DFT results

HSE06@PBE predicts that ordered Ga0.5Al0.5N [P-6m2] has a theoretical band gap of 3.10 eV.
PBE predicts that La4TeS3O4 [Cm] (biaxial ε∥ = +0.5%, (100) plane) has a volume of 20.8 Å³/atom.
r2SCAN gives GaAl2P3 [I-4m2] (using the GaAl2As3 cell parameters) a mean electron effective mass of 0.19 m_e.
PBEsol predicts that VRuO3 [R32] has a density of states within about 0.2 eV of the Fermi level of 0.545 states/eV per atom, a spin polarisation near the Fermi level of 63.16 % and a largest spin moment on one atom of 0.867 μB.
PBEsol gives GeHf5N8 [Pm] (remark: doubtful: it includes the strain energy of another functional's geometry) a formation energy of -1.27 eV/atom.
GFN1-xTB (tight binding) gives WMo3S6Se2 [P3m1] (biaxial ε∥ = +2%, (0001) plane) (remark: doubtful: it relaxed to a cell whose proportions differ from the given one's by over 8%) a volume of 18.6 Å³/atom.
PBE predicts that Lu2PtCoC2 [Pmmm] has a volume of 15.3 Å³/atom.
HSEsol gives ordered Si0.5Ge0.375Sn0.125 [Pm] (biaxial ε∥ = -0.75%, (100) plane) a theoretical band gap of 0.22 eV.